- HgIn(11-20) on top of Sc3InN(100): r²SCAN+rVV10 work of interfacial separation 1.90 J/m2, shortest distance across the interface 2.88 angstrom, work function difference (HgIn minus Sc3InN) 0.664 eV
- Rh(111) on top of Ge(111): r²SCAN+rVV10 (remark: this method failed a lab check: work of separation) work of interfacial separation 3.05 J/m2
- Ag(001) bonded to ZnF2(110) (rutile structure): r²SCAN+rVV10 (remark: this method failed a lab check: a work of adhesion's change between two substrates) work of separation (WoS) 0.610 J/m2, work of adhesion (capped at twice the metal surface energy) 0.614 J/m2, contact angle 122 deg
- Li3NbO4(100) on top of monoclinic Ga2O3(100): r²SCAN+rVV10 work of interfacial separation 1.70 J/m2, shortest distance across the interface 1.96 angstrom, dipole-induced potential shift at the interface -1.02 eV
- Y2Ge2O7(100) on top of HfSiO4(100): r²SCAN+rVV10 work of interfacial separation 1.40 J/m2, shortest distance across the interface 2.00 angstrom, dipole-induced potential shift at the interface -0.302 eV
- GdAlO3(110) on top of Al4CO4(110): r²SCAN+rVV10 work of interfacial separation 2.26 J/m2, shortest distance across the interface 1.79 angstrom, dipole-induced potential shift at the interface -1.49 eV
- Au(111) on top of MnPS3(001), coincidence cell 2: r²SCAN+rVV10 (remark: this method failed a lab check: work of separation) work of interfacial separation 0.455 J/m2
- CaTiO3(001) on top of CuInS2(110): r²SCAN+rVV10 work of interfacial separation 1.10 J/m2, shortest distance across the interface 2.19 angstrom, dipole-induced potential shift at the interface -1.09 eV
- ZnO(0001)A on top of NaErS2(0001): r²SCAN+rVV10 work of interfacial separation 1.27 J/m2, shortest distance across the interface 2.18 angstrom, dipole-induced potential shift at the interface 2.74 eV
- TiB(001) on top of RuO2(110): r²SCAN+rVV10 work of interfacial separation 6.36 J/m2, shortest distance across the interface 1.93 angstrom, work function difference (TiB minus RuO2) -1.58 eV
- I4/mmm In(110) on Pm-3n Mo3Ge(110), fit 3: r²SCAN+rVV10 work of interfacial separation 3.33 J/m2, shortest distance across the interface 2.82 angstrom, work function difference (In minus Mo3Ge) 0.172 eV
- CdZnTe2(001) [zincblende (100)] on top of TmOI(001): r²SCAN+rVV10 work of interfacial separation 0.195 J/m2, shortest distance across the interface 3.60 angstrom, dipole-induced potential shift at the interface 0.233 eV